{"formula": "monoclinic Ra₄Ba₄PbGe₃", "sg": "Pm, monoclinic", "xc": "HSE", "calculated smallest direct band-gap energy Eg,dir [eV]": 0.16}
{"formula": "tetragonal Rb₂Eu₂Po₂O", "sg": "I4/mmm, tetragonal", "xc": "r2SCAN+rVV10", "density [g/cm³]": 6.38, "formation energy with respect to competing phases [meV per atom]": 50, "E_coh [eV/atom]": 3.80, "total DOS at the Fermi energy [per eV per atom]": 0.05}
{"formula": "CsCoCl4", "sg": "I41/a", "xc": "r2SCAN+U", "density [g/cm³]": 2.70, "formation energy with respect to competing phases [meV per atom]": 68}
{"formula": "hexagonal CaEuAs₂", "sg": "P6₃/mmc, hexagonal", "xc": "r²SCAN", "formation energy from the elements [eV/atom]": -1.29}
{"formula": "MnFeO3", "sg": "Cc", "xc": "r2SCAN+U", "maximal altermagnetic spin-splitting energy [eV]": 0.23, "mean altermagnetic spin-splitting energy ⟨ΔE⟩ [eV]": 0.063, "energy of the lowest non-altermagnetic order relative to the lowest altermagnetic order [meV per magnetic atom]": 7.1}
{"formula": "cubic KMgAlF₆", "sg": "F4̄3m, cubic", "xc": "GGA-PBE", "average volume per atom [Å³/atom]": 13.0}
{"formula": "monoclinic Li₂ZrS₃", "sg": "C2/c, monoclinic", "xc": "r2SCAN with spin-orbit coupling", "valley splitting Δv of the valence band edge at the r²SCAN level [meV]": 0.000}
{"formula": "C11b Zr₂Pd", "xc": "GGA-PBE", "formation energy from the elements [eV/atom]": -0.49}
{"formula": "triclinic LiCaC₂N", "sg": "P1, triclinic", "xc": "r²SCAN", "average volume per atom [Å³/atom]": 13.1}
{"formula": "tetragonal BaYCo₄P₄", "sg": "P4/mmm, tetragonal", "xc": "r²SCAN", "formation energy from the elements [eV/atom]": -0.93}
{"formula": "tetragonal Zr₈CuCd", "sg": "P4/mmm, tetragonal", "xc": "GGA-PBEsol", "density [g/cm³]": 7.23, "total DOS at the Fermi energy [per eV per atom]": 0.90}
{"formula": "monoclinic K₂ZrS₃", "sg": "P2₁/m, monoclinic", "xc": "rev-vdW-DF2", "average volume per atom [Å³/atom]": 25.0}
{"formula": "monoclinic CaRhF₇", "sg": "P2₁, monoclinic", "xc": "r²SCAN", "formation energy from the elements [eV/atom]": -2.44}
{"formula": "rhombohedral silver hexafluoroarsenate (AgAsF₆)", "sg": "R3̄, rhombohedral", "xc": "r²SCAN", "density [g/cm³]": 4.40, "E_coh [eV/atom]": 3.46}
{"formula": "monoclinic MnP₂O₇", "sg": "C2/m, monoclinic", "xc": "r2SCAN+U", "density [g/cm³]": 2.56, "formation energy with respect to competing phases [meV per atom]": 87}
{"formula": "Cs2PdTeO5", "sg": "Pm", "xc": "GGA-PBE", "average volume per atom [Å³/atom]": 24.8}
{"formula": "orthorhombic LuOs₂B₂", "sg": "Fdd2, orthorhombic", "case": "ISPIN = 1", "xc": "r²SCAN", "formation energy from the elements [eV/atom]": -0.51}
{"formula": "beta-Ca₃Al₂N₄", "xc": "GGA-PBE", "formation energy from the elements [eV/atom]": -1.10}
{"formula": "RbFeTe2", "sg": "C2/m", "xc": "r2SCAN+rVV10", "formation energy from the elements [eV/atom]": -0.62}
{"formula": "BaThV2O8", "sg": "I-4m2", "xc": "r²SCAN", "density [g/cm³]": 5.28, "formation energy with respect to competing phases [meV per atom]": 38, "E_coh [eV/atom]": 6.51}
{"formula": "orthorhombic Ta₃BeN", "sg": "Cmcm, orthorhombic", "xc": "r²SCAN", "formation energy from the elements [eV/atom]": -0.77}
{"formula": "monoclinic Pt₂Te₃", "sg": "P2₁/m, monoclinic", "xc": "optB86b-vdW", "density [g/cm³]": 10.80, "formation energy with respect to competing phases [meV per atom]": 53, "total DOS at the Fermi energy [per eV per atom]": 0.47}
{"formula": "BiFeO3", "sg": "Pbam", "xc": "PBE+U", "density [g/cm³]": 7.66, "experiment": "BiFeO3 (R3c): density 8.31 g/cm³ (polycrystal, pycnometer)"}
{"formula": "trigonal V₂Os₃Be", "sg": "P3̄m1, trigonal", "case": "ISPIN = 1", "xc": "r²SCAN", "density [g/cm³]": 14.75, "E_coh [eV/atom]": 6.63, "total DOS at the Fermi energy [per eV per atom]": 0.24}